Calculated properties

Q: What does r2SCAN give for NiZrSb (space group #62)?
A: The volume per atom is 17.8 Å³ per atom.

Q: What does r2SCAN+U give for MnOF (space group #122)?
A: The volume per atom is 10.8 Å³ per atom.

Task: estimate the r2SCAN result for BeBaSiO$_4$ (space group #8).
Answer: volume per atom 13.7 Å³ per atom

Task: estimate the r2SCAN result for Tl-1201 (CuSr$_2$TlO$_5$) (space group #123).
Answer: volume per atom 13.6 Å³ per atom